Simulation summary

| Crystal | Space group | System | Functional | Remark | Result |
|---|---|---|---|---|---|
| diamond-cubic Ge | Fd-3m | S on Ge's site next to a vacancy of Ge, in its lowest form at each charge | HSE | the spin is unsure; a charge isn't stable at this strain | charge transition level ε(+1/0) relative to the VBM at +2% biaxial strain in the (001) plane, most favorable defect orientation -0.075 eV |
| amorphous ternary oxide containing indium and zinc in a mole ratio of 5 to 1 | - | O atom (of those within 4 Å) whose 1s level changes most at an O vacancy (charge +2) | LAK with a full core hole on r2SCAN geometries | such values missed their lab check; a learned potential made the glass; some sites aren't minima in HSE06; some sites include a lasting rearrangement of the glass | defect-induced shift of the O K-edge XANES centroid for the same atom (mean of 34 sites) -0.09 eV; minimum signed shift among 34 sites of the O K-edge NEXAFS centroid from that of the same atom in the defect-free cell -0.79 eV; change in centroid energy of an atom's O K-edge absorption on introducing the defect, highest of 34 sites 0.75 eV; standard deviation (1σ) of the O K-edge absorption centroid shift over 34 sites 0.34 eV; O K-edge XAS center-of-mass shift vs. the same atom with no defect (avg. of the 4 sites with 2 O–In and 1 O–Zn bonds) -0.09 eV; shift of the O K-edge absorption centroid relative to the same atom without the defect, mean over the 7 sites bonded to 3 In 0.04 eV |
| gas-phase reaction Ga(Me-amd) + H2O → Ga(OH) + HMe-amd | - | Me-amd: N,N'-dimethylacetamidinato | ωB97M-V//PBE0-D3(BJ) | not checked against measurements | ΔGr at 298 K and 1 bar -16 kJ/mol; ΔGr at 500 K and 1 bar -20 kJ/mol; ΔGr at 700 K and 1 bar -24 kJ/mol |
| hydroxylated α-Al2O3(0001), with 15.3 bridging OH per nm² | - | band of the skeletal bend at CH bonded to two C (mixed with the C-C stretch of CH bonded to two C; bend of CH bonded to two C; the highest in wavenumber of 4 such; one mode per cell) at the reacting site after the step O-H* + SiPh(OMe)3 → O-SiPh(OMe)2* + MeOH, 1.4 nm² cell | rev-vdW-DF2 | not checked against measurements; the product may have lower forms | out-of-plane IR intensity per cell 0.7 km/mol |
| a Ga vacancy near the interface of Si3N4 on the polar faces of Al0.25Ga0.75N | - | 5.8 Å into the Al0.25Ga0.75N from interface 1, the metal face, (0001), of Al0.25Ga0.75N against Si3N4, at a site bonded to 4 N | HSE | one site in one model; this method missed its lab check | U_eff = E(q+1) + E(q−1) − 2E(q) at q = -1 0.36 eV; U_eff = E(q+1) + E(q−1) − 2E(q) at q = -2 0.49 eV |
| ordered Hf0.5Zr0.5O2 | Pc, no. 7 | F-F pair (F_O–F_O), polar orthorhombic phase, Hf and Zr in alternate (001) planes, charge -1, spin 1/2, on the O site with 1 Hf and 2 Zr at a mean 2.11 Å and the O site with 1 Hf and 2 Zr at a mean 2.11 Å, about C1 symmetry, nucleus: F with 1 Hf at 2.11 Å and 2 Zr at 2.14 to 2.32 Å, part of the defect, 2.32 Å from the atom with the most spin | HSE | this charge is never the stable one | integrated spin magnetization in the atom's Voronoi volume 0.046 electrons; spin-up minus spin-down p occupation in the atom's PAW sphere 0.005 electrons |
| polar o-phase (Pca21) Hf0.5Zr0.5O2 (111) layer between two grounded Ir (111) contacts | - | 6 cation planes thick, ordered alloy, fcc Ir strained to fit the film, abrupt single-domain model, polarization counted from cubic fluorite, polarized from bottom to top, with one O vacancy in the outermost layer at the top interface, one per 45 Å², neutral cell | RPBE on r2SCAN+rVV10 geometries | not checked against measurements | defect formation energy of the vacancy (chemical potential from O2 at 0 K, no correction applied) 2.69 eV |
| MoP | P-6m2, no. 187 | C_i diffusion | PBEsol on rescaled r2SCAN geometries | not checked against measurements | activation barrier for 3D migration neglecting zero-point vibrational energy 1.95 eV; ZPE-corrected 3D migration barrier (ZPE from r2SCAN) 1.95 eV |